Simulation summary

Task: estimate the HISS result for rhombohedral HfTiNi<sub>2</sub>Si<sub>2</sub> (hafnium titanium nickel silicide) (R3m, #160).
Answer: calculated widest gap near the Fermi level 0.922 eV and calculated gap between filled and empty levels 0.922 eV

Task: estimate the HISS result for a neutral vacancy on the Te sublattice (V<sub>Te</sub>) (site 2 of 2) in hexagonal BaPdTe (barium palladium telluride) (P-6m2, #187) (supercell size: 36 atoms).
Answer: calculated widest gap near the Fermi level 0.308 eV and calculated gap between filled and empty levels 0.308 eV

Task: estimate the HSE06 hybrid DFT result for Se substituting for Si (site 1 of 2) in two-layer pseudowollastonite (CaSiO3) (C2/c) (1 in 6).
Answer: calculated widest gap near the Fermi level 3.994 eV and calculated gap between filled and empty levels 3.994 eV

Q: What does HSE06 hybrid DFT give for cubic SnGe<sub>2</sub>N<sub>4</sub> (Fd-3m, #227)?
A: The calculated widest gap near the Fermi level is 2.773 eV and the calculated gap between filled and empty levels is 2.773 eV.